DFT results

With diffusion Monte Carlo on cohesion (with LDA's fixed nodes, against r2SCAN), we obtain for Ca₄SbPO (space group I4mm) a correction by diffusion Monte Carlo to the cohesive energy of -0.19 eV per atom.

Calculations on Cs₂FeF₇ (space group I4/mmm) with HSE06 yield a volume of 19.6 Å³ per atom.